pristine C54 TiSi2(001), surface Ti atom (bonded to H and 8 Si, and to C and Al of the adsorbate; 0.1 Å above the adsorbate-free surface's top heavy atom) beside intact adsorbed AlMe2(OiPr), adsorbate coverage of 0.64 per nm²; PBEsol ΔSCF on r2SCAN+rVV10 geometries (remark: its lab check passed, but had no case like this; the thin slab distorts; the surface is metastable, as it has a lower form; a bond of the surface opens); core-level Ti 2p3/2 binding-energy shift (relative to the substrate's own line): 0.63 eV
TiN(111) covered by 2/3 ML O + 1/3 ML OH, both on the N sites that continue the bulk lattice, surface Ti atom (bonded to 3 O, and to 2 O of the adsorbate; 0.8 Å above the adsorbate-free surface's top heavy atom) beside reacted O3 (split into O (on Ti) and O2 (on Ti)), adsorbate coverage of 1.08 per nm²; PBEsol ΔSCF on r2SCAN+rVV10 geometries (remark: its lab check passed, but had no case like this; an idealized termination; other products may be lower); core-level Ti 2p3/2 binding-energy shift (relative to the substrate's own line): 1.12 eV